Simulation summary

At the r²SCAN ΔSCF on r²SCAN+rVV10 geometries level, a surface Hf atom (bonded to 6 O, and to N of the adsorbate; 1.9 Å below the adsorbate-free surface's top heavy atom) beside intact adsorbed NF3 on hydroxylated monoclinic HfO2(-111) surface (2.3 terminal OH/nm², 2.3 bridging OH/nm²) (coverage 0.76 per nm²) (remark: its lab check passed, but had no case like this; at best metastable, as a reacted form is lower; less sure for a transition metal in a compound) shows an EB(Hf 4f7/2) − EB(substrate Hf 4f7/2) of 0.19 eV, a Hf 4f7/2 CLS in the initial-state approximation, relative to the substrate peak of 0.12 eV and a relaxation contribution to the Hf 4f7/2 chemical shift with respect to the substrate peak of 0.07 eV.